Simulation summary

In4Ga2Se5S in P3m1, No. 156, uniaxial strain ∥ [1-100]: +2.4% by PET-MAD-S 1.6+D3(BJ) (machine-learned potential) → strain energy per atom 3.256 meV/atom, longitudinal stress in uniaxial tension (+) or compression (−) 1.587 GPa